Task: estimate the DFT (r2SCAN) result for cubic ZrFeCoAl in F-43m.
Answer: maximum local magnetic moment 1.94 μB, net magnetization 0.00 T, absolute value of the spin polarization at E<sub>F</sub> 0.0 % and energy of the lowest non-ferromagnetic order relative to the ferromagnetic state -7 meV per magnetic atom

Q: What does hybrid DFT (HSE06) give for monoclinic NaAlH<sub>4</sub> in P2<sub>1</sub>/c?
A: The theoretical E<sub>gap</sub> is 4.4 eV.